Computed values

[HSE] InTeS2(10-10) [R-3m], 6.5 Å film (remark: doubtful: it includes the strain energy of another functional's geometry): E_surf = 0.4 J m-2